r2SCAN+rVV10 run on hydroxylated α-cristobalite SiO2(101) (single silanols, 4.9 OH/nm²), O atom (in C3H8O2V; bonded to C and V; accepting an H bond from O) of the adsorbed product of the step O-VO(OiPr)2* → O-VHO(OiPr)* + Me2C=O (earlier: VO(OiPr)3 binds at O-H and loses OiPr as iPrOH), coverage 0.61 per nm² (remark: the product may have lower forms) finished: oxygen–carbon bond length = 1.45 Å, oxygen–vanadium bond length = 1.75 Å, H···A distance as acceptor A in O–H···A = 1.80 Å, Δz above the uppermost heavy atom of the adsorbate-free surface = 1.5 Å
r2SCAN+rVV10 run on pristine Pd(111), O atom (bonded to C, and to Pd of the surface; accepting an H bond from O) of intact adsorbed hexafluoroacetylacetone (enol), coverage 0.95 per nm² finished: oxygen–carbon bond length = 1.33 Å, interatomic distance of the O-Pd bond (adsorbate to substrate) = 2.15 Å, H···A distance as acceptor A in O–H···A = 1.68 Å, Δz above the uppermost heavy atom of the adsorbate-free surface = 2.0 Å
r2SCAN+rVV10 run on bare hexagonal La2O3(0001), O atom (bonded to C, and to La of the surface; accepting an H bond from O) of intact adsorbed acetylacetone (enol), coverage 0.83 per nm² (remark: at best metastable, as a reacted form is lower) finished: oxygen–carbon bond length = 1.31 Å, interatomic distance of the O-La bond (adsorbate to substrate) = 2.48 Å, H···A distance as acceptor A in O–H···A = 1.62 Å, Δz above the uppermost heavy atom of the adsorbate-free surface = 1.7 Å
r2SCAN+rVV10 run on hydroxylated bixbyite In2O3(111), with 3.4 bridging OH per nm², O atom (in C9H21O3Ti; bonded to C and Ti, and to In of the surface; one of 2 alike) of the adsorbed product of the step O-H* + Ti(OiPr)4 → O-Ti(OiPr)3* + iPrOH, coverage 0.56 per nm² (remark: the product may have lower forms) finished: oxygen–carbon bond length = 1.45 Å, oxygen–titanium bond length = 1.88 Å, interatomic distance of the O-In bond (adsorbate to substrate) = 2.30 Å, Δz above the uppermost heavy atom of the adsorbate-free surface = 0.8 Å
r2SCAN+rVV10 run on surface-hydroxylated m-HfO2(-111) (2.3 OH_t and 2.3 OH_br per nm²), O atom (in C3H8AlO2; bonded to C and Al, and to Hf of the surface) of the adsorbed product of the step O-AlMe(OiPr)* + H2O → O-Al(OH)(OiPr)* + CH4 (earlier: AlMe2(OiPr) monomer binds at O-H and loses Me as CH4), coverage 0.76 per nm² (remark: the product may have lower forms) finished: oxygen–carbon bond length = 1.44 Å, oxygen–aluminum bond length = 1.79 Å, interatomic distance of the O-Hf bond (adsorbate to substrate) = 2.26 Å, Δz above the uppermost heavy atom of the adsorbate-free surface = 0.7 Å
r2SCAN+rVV10 run on bare diamond(100), with symmetric dimers (2×1), O atom (in C2H3O2; bonded to C, and to C of the surface; one of 2 alike) of reacted acetic acid (split into C2H3O2 (on C) and H (on C)), coverage 0.99 per nm² (remark: other products may be lower) finished: oxygen–carbon bond length = 1.48 Å, interatomic distance of the O-C bond (adsorbate to substrate) = 1.45 Å, Δz above the uppermost heavy atom of the adsorbate-free surface = 1.5 Å
r2SCAN+rVV10 run on hydroxyl-terminated MgO(111) with 13.1 bridging OH groups per square nanometer, O atom (in C5H7O2, which has no bond to the surface; bonded to C; accepting 2 H bonds from O; one of 2 alike) of reacted acetylacetone (enol) (split into C5H7O2 (with no bond to the surface) and H (on O)), coverage 1.09 per nm² (remark: other products may be lower) finished: oxygen–carbon bond length = 1.26 Å, minimum H-to-acceptor distance in H-bonds accepted from oxygen donors = 1.60 Å, Δz above the uppermost heavy atom of the adsorbate-free surface = 2.3 Å
r2SCAN+rVV10 run on bare Mo(110), O atom (bonded to C and Ti, and to 2 Mo of the surface) of intact adsorbed Ti(OiPr)4, coverage 0.65 per nm² finished: oxygen–carbon bond length = 1.46 Å, oxygen–titanium bond length = 2.02 Å, shortest O–Mo bond length to the surface = 2.25 Å, longest O–Mo bond length to the surface = 2.39 Å, Δz above the uppermost heavy atom of the adsorbate-free surface = 1.9 Å
r2SCAN+rVV10 run on clean monoclinic ZrO2(001) surface, O atom (in C5H7O2; bonded to C, and to Zr of the surface; accepting an H bond from O) of reacted acetylacetone (enol) (split into C5H7O2 (on Zr) and H (on O)), coverage 0.93 per nm² (remark: the surface is metastable, as it has a lower form; other products may be lower) finished: oxygen–carbon bond length = 1.29 Å, interatomic distance of the O-Zr bond (adsorbate to substrate) = 2.17 Å, H···A distance as acceptor A in O–H···A = 1.79 Å, Δz above the uppermost heavy atom of the adsorbate-free surface = 0.9 Å